We ran optPBE-vdW on ScAgGe (P-6m2, No. 187) and found that its electronic DOS in a window of about ±0.2 eV centered on the Fermi energy is 0.299 states/eV per atom.

We ran SOGGA on a (100)-oriented CoSn4 surface (P4/nbm, No. 125) (12.4 Å film) (remark: doubtful) and found that its electronic DOS in a window of about ±0.2 eV centered on the Fermi energy is 0.532 states/eV per atom.

We ran BLYP on a (100) film of ZrAu2 (about 7 Å thick) and found that its electronic DOS in a window of about ±0.2 eV centered on the Fermi energy is 0.943 states/eV per atom.

We ran DFT (LDA) on CaAlSi (I41md, No. 109) and found that its electronic DOS in a window of about ±0.2 eV centered on the Fermi energy is 0.356 states/eV per atom.